Simulation summary

## trigonal KZnInCl6 (P312)
r2SCAN meta-GGA results
calculated smallest direct gap: 4.369 eV

## B2 TiAl (Pm-3m)
AM05 results
density of states within about 0.2 eV of the Fermi level: 1.168 states/eV per atom
mean Fermi velocity: 2.727 10⁵ m/s

## triclinic C16H12N2O8PtS4 (P-1)
r2SCAN+D3(BJ) results
longest distance from Pt to its first shell of neighbours: 2.310 Å

## trigonal Se (P3121), +0.75% shear strain between [0001] and [1-100]
TASK results
calculated band gap: 1.9 eV
measured: unstrained Se (P3121): band gap = 1.8 eV (298 K)

## monoclinic ordered Zr0.5Ti0.5Se2 (P2/m)
DFT-LDA results
remark: doubtful: it includes the strain energy of another functional's geometry
formation energy: -1.2 eV/atom

## orthorhombic Cs2RbMnO4 (Imm2), spins parallel
PBEsol+U results
largest spin moment on one atom: 1.919 μB

## monoclinic Y4Co2Sn5 (C2/m), -0.5% biaxial strain in the (010) plane
DFT (PBEsol) results
volume: 22 Å³/atom

## hexagonal Hf2VB6 (P6/mmm)
PET-MAD-S 1.6 (machine-learned potential) results
lowest optical phonon at the zone centre (negative if imaginary): 184.1 cm⁻¹